Simulation summary

RPBE run on bulk diffusion of Hf in fcc Ir (remark: the same calculation in r2SCAN missed its lab check) finished: overall diffusion activation energy (migration plus any defect formation) = 3.91 eV
RPBE run on N diffusion along the Σ11 (113)[1-10] symmetric tilt grain boundary in fcc Cu (remark: the same calculation in r2SCAN missed its lab check) finished: diffusion activation energy along [11̄0], including any defect formation = 0.83 eV, diffusion activation energy along [332̄], including any defect formation = 1.01 eV, change in diffusion activation energy from bulk to boundary (direction of lowest activation energy) = -0.03 eV, activation energy in the easiest direction minus the bulk value, plus the segregation energy = -0.47 eV
r²SCAN run on bulk diffusion of Be in fcc Rh (remark: this method missed its lab check) finished: overall diffusion activation energy (migration plus any defect formation) = 3.01 eV
r²SCAN run on C diffusion along the Σ9 (114)[1-10] symmetric tilt grain boundary in bcc Mo (remark: this method missed its lab check) finished: diffusion activation energy along [11̄0], including any defect formation = 1.65 eV, diffusion activation energy along [221̄], including any defect formation = 3.46 eV, change in diffusion activation energy from bulk to boundary (direction of lowest activation energy) = 0.33 eV, activation energy in the easiest direction minus the bulk value, plus the segregation energy = -2.41 eV
r²SCAN run on diffusion of C along the (101̄1)[12̄10] symmetric tilt GB in hcp Ru (remark: this method missed its lab check) finished: diffusion activation energy along [12̄10], including any defect formation = 1.01 eV, diffusion activation energy along [101̄2̄], including any defect formation = 1.87 eV, change in diffusion activation energy from bulk to boundary (direction of lowest activation energy) = -0.44 eV, activation energy in the easiest direction minus the bulk value, plus the segregation energy = -0.89 eV